DFT results

crystal, symmetry, system, observed, functional, result
MnSnTe2, R-3m, -, -, r²SCAN+rVV10, density 6.34 g/cm³; crystal binding energy relative to isolated atoms 3.36 eV atom⁻¹; density of states at the Fermi energy 0.042 per eV per atom
Mg15InSn15BP32, P1, -, -, r²SCANh, density 3.48 g/cm³; energy relative to the most stable decomposition products 37 meV/atom
TaNi2Te2, Pnma, -, -, r²SCAN+rVV10, density 9.30 g/cm³; energy relative to the most stable decomposition products 3 meV/atom; crystal binding energy relative to isolated atoms 5.02 eV atom⁻¹; density of states at the Fermi energy 0.47 per eV per atom
NiSeS, Pmn21, -, -, r²SCAN+rVV10, density 5.57 g/cm³; energy relative to the most stable decomposition products 30 meV/atom; crystal binding energy relative to isolated atoms 3.94 eV atom⁻¹
KNaGa2Ti4O12, P-1, -, -, r²SCAN+rVV10, density 3.86 g/cm³; crystal binding energy relative to isolated atoms 5.96 eV atom⁻¹
NbGe2, I4/mmm, spin polarisation off, "NbGe2 (CrSi2 type, P6222): density 8.2 g/cm³ (x-ray density)", r²SCAN, density 8.10 g/cm³; crystal binding energy relative to isolated atoms 4.96 eV atom⁻¹; density of states at the Fermi energy 0.288 per eV per atom
Na3Al16Ge2, Cmmm, -, -, r²SCAN+rVV10, density 2.80 g/cm³; energy relative to the most stable decomposition products 41 meV/atom; crystal binding energy relative to isolated atoms 3.43 eV atom⁻¹; density of states at the Fermi energy 0.31 per eV per atom
CuV2O6, C2/c, -, -, r²SCAN+U, density 4.32 g/cm³; energy relative to the most stable decomposition products 6 meV/atom
In2GaAlO6, Pna21, -, -, r²SCAN, density 6.00 g/cm³; crystal binding energy relative to isolated atoms 5.04 eV atom⁻¹
MgHf3N4, I4/mmm, -, -, r²SCAN, density 11.34 g/cm³; energy relative to the most stable decomposition products 15 meV/atom; crystal binding energy relative to isolated atoms 6.81 eV atom⁻¹; density of states at the Fermi energy 0.20 per eV per atom
CuAu2O4, I4_1/a, -, -, r²SCAN+U+rVV10, density 10.48 g/cm³; energy relative to the most stable decomposition products -8 meV/atom
Zr2ZnN, C2/m, -, -, DFT-LDA, density 7.07 g/cm³; energy relative to the most stable decomposition products 139 meV/atom; density of states at the Fermi energy 0.58 per eV per atom
CsBa2AgHg2Te2Se2F2, Cm, -, -, r²SCAN+rVV10, density 6.60 g/cm³; energy relative to the most stable decomposition products 23 meV/atom; crystal binding energy relative to isolated atoms 3.57 eV atom⁻¹
GeSi6C7, R3, -, -, r²SCAN, density 3.66 g/cm³; energy relative to the most stable decomposition products 54 meV/atom; crystal binding energy relative to isolated atoms 6.29 eV atom⁻¹
Li3Pd2H3, I4/mmm, -, -, r²SCAN, density 4.97 g/cm³; energy relative to the most stable decomposition products 17 meV/atom; crystal binding energy relative to isolated atoms 2.92 eV atom⁻¹; density of states at the Fermi energy 0.13 per eV per atom
CrOF3, P4_1, -, -, r²SCAN+U+rVV10, density 3.64 g/cm³; energy relative to the most stable decomposition products 171 meV/atom
monoclinic Cu2SiS3, -, -, density 3.63 g/cm³ (low-temperature), r²SCAN+rVV10, density 4.04 g/cm³; energy relative to the most stable decomposition products 3 meV/atom; crystal binding energy relative to isolated atoms 4.27 eV atom⁻¹
Mg7Cd2O9, Immm, -, -, r²SCAN, density 4.86 g/cm³; energy relative to the most stable decomposition products 66 meV/atom; crystal binding energy relative to isolated atoms 4.73 eV atom⁻¹
NaGa5S8, P-4, -, -, r²SCAN+rVV10, density 3.45 g/cm³; energy relative to the most stable decomposition products 69 meV/atom; crystal binding energy relative to isolated atoms 3.77 eV atom⁻¹
CaY2Co2Si3O12, I4_1/acd, -, -, r²SCAN+U, density 4.59 g/cm³; energy relative to the most stable decomposition products -11 meV/atom
TlV4Se5S3, Cm, -, -, r²SCAN, density 4.65 g/cm³; energy relative to the most stable decomposition products 31 meV/atom; crystal binding energy relative to isolated atoms 4.16 eV atom⁻¹; density of states at the Fermi energy 0.12 per eV per atom
Ag2ZnGeS4, Pc, -, Ag2ZnGeS4 (tetragonal): density 4.6799 g/cm³ (calculated from X-ray lattice parameters), r²SCAN, density 4.65 g/cm³; energy relative to the most stable decomposition products -14 meV/atom; crystal binding energy relative to isolated atoms 3.35 eV atom⁻¹
BiO2, C2/c, -, -, r²SCAN, density 9.37 g/cm³; energy relative to the most stable decomposition products 36 meV/atom; crystal binding energy relative to isolated atoms 3.72 eV atom⁻¹
Cr5Si, Cmmm, -, -, r²SCAN, density 6.50 g/cm³; energy relative to the most stable decomposition products 44 meV/atom; crystal binding energy relative to isolated atoms 3.75 eV atom⁻¹; density of states at the Fermi energy 0.78 per eV per atom